Computed values

PBE0-D3(BJ)//ωB97X-D3(BJ) predicts that the reactant complex of the gas-phase protolysis Hf(N(CH3)2)4 + H2O2 → Hf(N(CH3)2)3(OOH) + HN(CH3)2 (singlet) (remark: not checked against measurements) has a relative enthalpy at 298 K (vs. separated reactants) of -48.9 kJ mol⁻¹.